{"formula": "Pt5S3Se5Te2", "sg": "P3m1, #156", "xc": "LDA (VWN)", "mean density of states in a window of roughly ±0.4 eV centred on E_F [states/eV per atom]": 0.300}
{"formula": "tungsten trisulphide", "sg": "Imma, #74", "xc": "HISS", "mean density of states in a window of roughly ±0.4 eV centred on E_F [states/eV per atom]": 0.408, "max. Γ phonon freq. (computed cell) [cm-1]": 511.4}
{"formula": "Ta4AlGe", "sg": "I422", "xc": "LDA", "mean density of states in a window of roughly ±0.4 eV centred on E_F [states/eV per atom]": 0.639}
{"formula": "InAl5P3Bi3", "sg": "P3m1, #156", "case": "keeping the InAl5P3Sb3 lattice", "xc": "optB88-vdW", "mean density of states in a window of roughly ±0.4 eV centred on E_F [states/eV per atom]": 0.149}
{"formula": "TaNbCN", "sg": "P31m, #157", "xc": "PBEsol", "mean density of states in a window of roughly ±0.4 eV centred on E_F [states/eV per atom]": 0.381, "G_Hill [GPa]": 146.6, "E_Hill [GPa]": 376.3, "second-order elastic constant C11 [GPa]": 455.4, "second-order elastic constant C12 [GPa]": 225.8, "second-order elastic constant C13 [GPa]": 155.3}
{"formula": "Lu3S4", "sg": "C2/m, #12", "xc": "PBEsol", "mean density of states in a window of roughly ±0.4 eV centred on E_F [states/eV per atom]": 0.223, "G_Hill [GPa]": 45.74, "E_Hill [GPa]": 111.1, "max. Γ phonon freq. (computed cell) [cm-1]": 342.0, "VRH Poisson's ratio": 0.214, "longitudinal wave speed c_L in a polycrystal [km/s]": 4.186}
{"formula": "VNb5CN5", "sg": "P3m1, #156", "xc": "WC", "mean density of states in a window of roughly ±0.4 eV centred on E_F [states/eV per atom]": 0.324}
{"formula": "Mn3Pd2PtNi6", "sg": "C2/m", "xc": "r2SCAN+rVV10", "mean density of states in a window of roughly ±0.4 eV centred on E_F [states/eV per atom]": 0.631, "spin polarization near the Fermi level [%]": -33.80, "highest spin magnetic moment among all atomic sites [μB]": 3.832, "mixing energy relative to MnPtNi2 and MnPdNi2 in the P4/mmm structure [meV/atom]": -1.768}
{"formula": "IrNb5", "sg": "P2/m, #10", "xc": "rMS-RPBEl", "mean density of states in a window of roughly ±0.4 eV centred on E_F [states/eV per atom]": 0.761}
{"formula": "ZnPdRhAl", "sg": "Imm2, #44", "xc": "optPBE-vdW", "mean density of states in a window of roughly ±0.4 eV centred on E_F [states/eV per atom]": 0.390}
{"formula": "SnRhCa", "sg": "P4/nmm, #129", "xc": "HSE06", "mean density of states in a window of roughly ±0.4 eV centred on E_F [states/eV per atom]": 0.474}
{"formula": "Nb2Ta", "sg": "P4/mmm, #123", "xc": "optB88-vdW", "mean density of states in a window of roughly ±0.4 eV centred on E_F [states/eV per atom]": 1.419}